First-principles data

a-SiO2 (4.1 OH/nm²), reaction O-H* + Y(MeCp)3 → O-Y(MeCp)2* + MeCpH (Y(MeCp)3 = tris(methylcyclopentadienyl)yttrium) at a full inhibitor layer of (dimethylamino)trimethylsilane (bound by SiMe3(NMe2) + H* → SiC3H9* + C2H7N; 2.8 per nm²), less one molecule per cell,, lateral cell area: 1.45 nm² | HSE06-D3(BJ)//r2SCAN+rVV10 (remark: not checked against measurements; one patch of a glass that a learned potential made; the slab has a lower form) | transition-state energy (relative to the separated reactants): 0.05 eV | activation barrier (from the adsorbed state): 1.08 eV | shift of the transition-state energy by the inhibitor (inhibited less uninhibited surface, each at its best site): 0.91 eV | reaction energy (from the separated reactants to the adsorbed products): -0.73 eV | reaction energy (from the separated reactants to the separated products): -0.66 eV
a-HfO2 (6.7 OH/nm²), reaction O-H* + Hf(MeCp)2Me2 → O-Hf(MeCp)Me2* + MeCpH (Hf(MeCp)2Me2 = dimethylbis(methylcyclopentadienyl)hafnium) at a full inhibitor layer of acetylacetone (enol) (bound by Hacac + OH* → C5H7O2* + H2O; 3.3 per nm²), lateral cell area: 1.19 nm² | optB88-vdW//r2SCAN+rVV10 (remark: not checked against measurements; from a constrained structure, not a true saddle; one patch of a glass that a learned potential made) | transition-state energy (relative to the separated reactants): 3.87 eV | activation barrier (from the adsorbed state): 4.83 eV | shift of the transition-state energy by the inhibitor (inhibited less uninhibited surface, each at its best site): 4.08 eV
clean W(110) surface, tris(dimethylamino)silane adsorbed on a full inhibitor layer of aniline (bound by aniline → C6H6N* + ½ H2; 2.7 per nm²), less one molecule per cell,, lateral cell area: 1.48 nm² | r2SCAN+rVV10 | shortest distance from the molecule's N to an inhibitor's H: 2.29 Å | height of the precursor's Si above the undisturbed layer's top heavy atom: 1.5 Å | net Bader charge of the adsorbed molecule: -0.05 e
clean Ru(0001) surface, reaction Ru(tmm)(CO)3 → Ru(tmm)(CO)2* + CO* (Ru(tmm)(CO)3 = tricarbonyl(trimethylenemethane)ruthenium) at a full inhibitor layer of acetone (bound by acetone → C3H5O* + ½ H2; 4.4 per nm²), less one molecule per cell,, lateral cell area: 1.57 nm² | optB88-vdW//r2SCAN+rVV10 (remark: not checked against measurements; the inhibitors move aside, over an unknown barrier) | reaction energy (from the separated reactants to the adsorbed products): -1.63 eV
pristine (100) surface of TiN, reaction [C2H5S2]* + Ru(EtCp)2 → EtCp* + [C2H5S2]Ru(EtCp)* (Ru(EtCp)2 = bis(ethylcyclopentadienyl)ruthenium) at a full inhibitor layer of 1,2-ethanedithiol (bound by ethanedithiol → C2H5S2* + ½ H2; 3.4 per nm²), less one molecule per cell,, lateral cell area: 1.78 nm² | rev-vdW-DF2//r2SCAN+rVV10 (remark: not checked against measurements; an unconfirmed saddle; other bonds change too; the reference layer relaxed to a lower form) | transition-state energy (relative to the separated reactants): 1.23 eV | activation barrier (from the adsorbed state): 2.27 eV
bare Cu(100), bis(ethylcyclopentadienyl)ruthenium adsorbed on a full inhibitor layer of aniline (bound by aniline → C6H6N* + ½ H2; 3.9 per nm²), less one molecule per cell,, 1.01 nm² cell, gas at 10 Pa | transition-state theory on r2SCAN+rVV10 (remark: not checked against measurements; crowded by its periodic images; with estimated vibrations) | log10 of the equilibrium fractional coverage by the intact molecule, ignoring reactions (250 °C): -6.0